Calculated properties

When the Ta2VB4(017) surface (Immm) is calculated with DFT (r2SCAN), the surface energy is 3.19 J/m2. When La4Cu3Ge2O6 (P-3m1) is calculated with DFT (r2SCAN), the volume is 15.9 Å³/atom. When Ra2CeRuO6 (Fm-3m) is calculated with DFT (r2SCAN), the density is 8.49 g/cm³, the energy above competing phases is 1 meV/atom and the cohesive energy is 5.72 eV/atom. When Br-site Se (SeBr) in Sr3AsBr3 (Pm-3m) is calculated with the study of a defect (r²SCAN, along one configuration coordinate), the room-temperature width of the acceptor's emission band is 0.30 eV and the defect's Huang-Rhys factor is 16.8. We ran r²SCAN+rVV10 on CaIn2Te4 (R-3m) and found that its calculated least direct gap is 0.16 eV. We ran DFT (r2SCAN) on Ca3GdPd11AuO16 (Cm) and found that its formation energy is -1.35 eV/atom. When double perovskite calcium orthotellurate is calculated with hybrid DFT (HSE06), the formation energy is -2.43 eV/atom. We ran DFT (r2SCAN) on the Ru2AlSi(331) surface (Fm-3m) and found that its surface energy is 2.52 J/m2. When La2HfZrTa2O12 (Pc) is calculated with DFT (r2SCAN), the shear modulus is 83 GPa and the Young's modulus is 213 GPa. When Li3Ta8Ir8Al3Sn5 (Cm) is calculated with DFT (r2SCAN), the formation energy is -0.66 eV/atom. We ran DFT (r2SCAN) on rutile GeO2 (P42/mnm) and found that its density is 6.22 g/cm³, its energy above competing phases is -472 meV/atom and its cohesive energy is 5.00 eV/atom. Measurements on it find a density of 6.279 g/cm³ (rutile structure, 298 K) and a cohesive energy of 4.9919 eV per atom (tetragonal, 0 K). When Cs4NiPtAs4 (Pnnm) is calculated with DFT (r2SCAN), the volume is 33.4 Å³/atom. When SrB4N5H (P21/c) is calculated with DFT (r2SCAN), the volume is 11.7 Å³/atom. We ran hybrid DFT (HSE06) on ZnBeGeSiN4 (Pc) and found that its calculated least direct gap is 5.02 eV and its density is 4.92 g/cm³. When W3Te2Se4 (P3m1) is calculated with r²SCAN+rVV10, the density is 9.25 g/cm³, the energy above competing phases is 44 meV/atom and the cohesive energy is 4.93 eV/atom. We ran DFT (r2SCAN) on TaNi4Be (I4/mmm) and found that its bulk modulus is 228 GPa. We ran DFT (r2SCAN) on the ZrSiO(101) surface (P4/nmm) and found that its work function is 4.46 eV. When the NbZnAlGe(101) surface (I-4m2) is calculated with DFT-PBEsol, the surface energy is 1.61 J/m2. We ran DFT (r2SCAN) on the strontium metatantalate(110) surface (Pbcn) and found that its surface energy is 1.01 J/m2. When the V2W(011) surface (Fmmm) is calculated with DFT (r2SCAN), the surface energy is 3.13 J/m2. We ran DFT (r2SCAN) on zeta-vanadium pentoxide and found that its net magnetic moment is 0.00 μB/atom. When Sr15LaAcHf15O48 (P1) is calculated with r²SCAN0, the density is 7.74 g/cm³ and the energy above competing phases is 23 meV/atom. We ran the study of adsorption in HSE06+D4 (starting from r²SCAN's structures) on the Sr5Ga6O14(101) surface (P21/c) and found that its adsorption energy of F by HSE06+D4 is 1.17 eV. When Cs4Bi2O5 (P-1) is calculated with hybrid DFT (HSE06), the calculated least direct gap is 3.66 eV. We ran G₀W₀@r²SCAN on KPb5GaO12 (C2/m) and found that its calculated band gap by G0W0 is 1.85 eV. When the Fe3Al2Si4(131) surface (Cmcm) (non-spin-polarized) is calculated with DFT (r2SCAN), the work function is 4.40 eV. When double perovskite La2CuRhO6 is calculated with r²SCANh, the largest atomic moment is 0.93 μB, the magnetisation is 0.19 T and the lead of parallel spins over the best other order is 24 meV per magnetic atom. We ran DFT (r2SCAN) on SrMnGe (P4/nmm) and found that its net magnetic moment is 0.00 μB/atom. We ran DFT (r2SCAN) on VP2 (I4/mcm) and found that its shear modulus is 97 GPa and its Young's modulus is 236 GPa. When Gd6Al9SiO23N (C2) is calculated with DFT (r2SCAN), the calculated band gap is 3.18 eV. When B2SeS (R3m) is calculated with r²SCAN+rVV10, the density is 3.68 g/cm³, the energy above competing phases is 38 meV/atom and the cohesive energy is 4.92 eV/atom. We ran DFT-PBEsol on Ti2Ge3N (P63/mmc) and found that its density is 6.19 g/cm³, its energy above competing phases is 118 meV/atom and its states at Fermi level is 0.55 per eV per atom.